DFT results

HSEsol gives intermetallic Ca3CoIn3Sn2 (space group P-62m) a D(E) averaged from about 0.4 eV below to about 0.4 eV above E_F of 0.252 states/eV per atom. HISS predicts that neutral yttrium on the aluminum site in intermetallic Y3Zn9Al2 (space group C2/m) (28-atom cell) has a D(E) averaged from about 0.4 eV below to about 0.4 eV above E_F of 0.343 states/eV per atom. DFT (r2SCAN) gives Mo substituting for Ti in delta′-Ti2N (space group I41/amd) (1 in 20) a D(E) averaged from about 0.4 eV below to about 0.4 eV above E_F of 0.487 states/eV per atom. hybrid DFT (HSE06) predicts that neutral calcium on the lanthanum site in intermetallic CaLa2Zn (space group Immm) (36-atom cell) has a D(E) averaged from about 0.4 eV below to about 0.4 eV above E_F of 0.768 states/eV per atom. r2SCAN+SOC gives Li substituting for Zn in YRh2Zn3 (space group P6/mmm) (1 in 18) a D(E) averaged from about 0.4 eV below to about 0.4 eV above E_F of 0.587 states/eV per atom. DFT (r2SCAN) gives manganese at the aluminum position in CsCl-type FeAl (1 in 16) (remark: doubtful) a D(E) averaged from about 0.4 eV below to about 0.4 eV above E_F of 0.591 states/eV per atom, a spin polarisation near the Fermi level of -25.81 %, a M_tot per cell of 15.12 Bohr magnetons and a maximum site-projected spin moment of 2.777 Bohr magnetons. r2SCAN+SOC predicts that a neutral niobium-site vacancy (site 4 of 4) in Hf2Nb4CN5 (space group P3m1) (48-atom cell) has a D(E) averaged from about 0.4 eV below to about 0.4 eV above E_F of 0.283 states/eV per atom. r2SCAN+rVV10+SOC predicts that the strontium magnesium iridium germanide Sr2MgIr4Ge3 (space group P-4m2) has a D(E) averaged from about 0.4 eV below to about 0.4 eV above E_F of 0.376 states/eV per atom. DFT (r2SCAN) gives silicon at the aluminum position (site 1 of 4) in intermetallic NiCu5Al4 (space group P3m1) (3.57% Si) (remark: doubtful: differences from other cells or methods may come from unequal k-meshes, smearings or other settings) a D(E) averaged from about 0.4 eV below to about 0.4 eV above E_F of 0.440 states/eV per atom. DFT (LDA) predicts that bismuth at the tellurium position in HfSTe (space group P-3m1) (1 in 8) has a D(E) averaged from about 0.4 eV below to about 0.4 eV above E_F of 0.343 states/eV per atom. HISS gives vanadium at the lanthanum position in lanthanum copper oxide La2Cu2O5 (space group Pbam) (1 in 8) a D(E) averaged from about 0.4 eV below to about 0.4 eV above E_F of 0.180 states/eV per atom. rMS-RPBEl predicts that intermetallic Co3Ni3Cu10 (space group Cmmm) has a D(E) averaged from about 0.4 eV below to about 0.4 eV above E_F of 0.646 states/eV per atom, a spin polarisation near the Fermi level of -51.31 % and a maximum site-projected spin moment of 1.974 Bohr magnetons. DFT (r2SCAN) predicts that a neutral interstitial hydrogen atom in CsTe2O6 (space group Fd-3m) (36-atom cell) (remark: doubtful: the cells may differ in a second way, such as a distortion that only some of them made, so their differences needn't come from the stated change) has a D(E) averaged from about 0.4 eV below to about 0.4 eV above E_F of 0.070 states/eV per atom. DFT (PBEsol) gives tantalum at the niobium position in hafnium niobium vanadium carbide Hf2Nb2VC5 (space group R-3m) (1 in 8) (remark: doubtful: the cell isn't fully relaxed) a D(E) averaged from about 0.4 eV below to about 0.4 eV above E_F of 0.317 states/eV per atom. MS-PBEl gives a neutral Se vacancy in HfSe (space group P63/mmc) (36-atom cell) a D(E) averaged from about 0.4 eV below to about 0.4 eV above E_F of 0.377 states/eV per atom. OFR2 predicts that a neutral B vacancy in La5B2N4O2 (space group P-1) (26-atom cell) has a D(E) averaged from about 0.4 eV below to about 0.4 eV above E_F of 0.211 states/eV per atom. DFT (PBEsol) gives a neutral Sc vacancy in ScPd (space group Pm-3m) (32-atom cell) a D(E) averaged from about 0.4 eV below to about 0.4 eV above E_F of 0.663 states/eV per atom. r2SCAN+SOC gives barium at the calcium position (next to 1 Ca, 12 Pt and 3 Sr) in ordered Sr0.25Ca0.75Pt2 (space group Cm) (1 in 9) a D(E) averaged from about 0.4 eV below to about 0.4 eV above E_F of 0.527 states/eV per atom. DFT (LDA) gives aluminum at the germanium position in manganese nickel germanide Mn2Ni3Ge (space group R-3m) (1 in 4) a D(E) averaged from about 0.4 eV below to about 0.4 eV above E_F of 0.658 states/eV per atom, a spin polarisation near the Fermi level of -24.39 %, a M_tot per cell of 34.57 Bohr magnetons and a maximum site-projected spin moment of 3.905 Bohr magnetons. hybrid DFT (HSE06) predicts that intermetallic Ru5AuGa6 (space group Immm) has a D(E) averaged from about 0.4 eV below to about 0.4 eV above E_F of 0.249 states/eV per atom. hybrid DFT (HSE06) predicts that a neutral W-on-Mo antisite in Ta2WMo (space group Fm-3m) (32-atom cell) has a D(E) averaged from about 0.4 eV below to about 0.4 eV above E_F of 0.651 states/eV per atom. DFT (LDA) gives Ti5Sn3 (space group P63/mcm) a D(E) averaged from about 0.4 eV below to about 0.4 eV above E_F of 0.999 states/eV per atom. DFT (LDA) predicts that TiCo2Al5 (space group P2/m) has a D(E) averaged from about 0.4 eV below to about 0.4 eV above E_F of 0.666 states/eV per atom. DFT (r2SCAN) predicts that a neutral hafnium-site vacancy in FeB-type HfSi (32-atom cell) has a D(E) averaged from about 0.4 eV below to about 0.4 eV above E_F of 0.338 states/eV per atom.